Within LDA, B2 AlCo (under +3.6% shear between [110] and [001]) is found to have a lowest optical-branch frequency at the BZ center (negative for an imaginary mode) of 325.0 cm-1.

CaLaAuGa (space group F-43m) was studied in PBEsol, where its lowest optical-branch frequency at the BZ center (negative for an imaginary mode) equals 61.47 cm-1.

InAlPSb (space group Pmm2) was studied in PET-MAD-S 1.6 (machine-learned potential) (remark: without LO-TO splitting), where its highest phonon wavenumber at q = 0 (without LO–TO splitting) equals 389 cm-1.

Within PBEsol, InScOSe<sub>2</sub> (space group P4/nmm, no. 129) is found to have a bulk modulus B<sub>0</sub> of 52 GPa.